DFT-r2SCAN predicts that cadmium telluride (space group F$\bar{4}$3m, no. 216) (compressive loading in the [111] direction, uniaxial stress state) (remark: past the first instability in r2SCAN) has a lowest phonon frequency (over a small supercell's wavevectors without the translations, negative if imaginary, at 26% compressive strain) of -0.21 THz.
DFT-r2SCAN predicts that BP (space group F-43m) (in tension along [110], other stresses relaxed) has a lowest phonon frequency (over a small supercell's wavevectors without the translations, negative if imaginary, at 15% tensile strain) of 7.33 THz and a lowest phonon frequency (over a small supercell's wavevectors without the translations, negative if imaginary, at 20% tensile strain) of 6.66 THz.
DFT-r2SCAN predicts that silicon nitride (space group P31c, no. 159) (α-Si$_3$N$_4$ prototype, [0001] tension, other five stress components relaxed) has a lowest phonon frequency (of the zone-centre optical modes, negative if imaginary, at 22.5% tensile strain) of 5.44 THz.
DFT-PBEsol gives Ni (space group Fm-3m) (in shear on (111) along [-1-12], other stresses relaxed) (remark: past the first instability in PBEsol) a lowest phonon frequency (over a small supercell's wavevectors without the translations, negative if imaginary, at 17.5% shear strain) of -0.43 THz and a lowest phonon frequency (over a small supercell's wavevectors without the translations, negative if imaginary, at 21% shear strain) of -2.00 THz.
DFT-r2SCAN gives Mo$_3$Al (space group Pm$\bar{3}$n, no. 223) (Cr$_3$Si structure, sheared on the (011) plane in the [100] direction, all other stresses zero) a lowest phonon frequency (over a small supercell's wavevectors without the translations, negative if imaginary, at 28% shear strain) of 1.91 THz.
DFT-PBEsol predicts that Fe (space group Im-3m) (in shear on (110) along [001], other stresses relaxed) (remark: past the first instability in PBEsol) has a lowest phonon frequency (over a small supercell's wavevectors without the translations, negative if imaginary, at 24.5% shear strain) of 2.27 THz.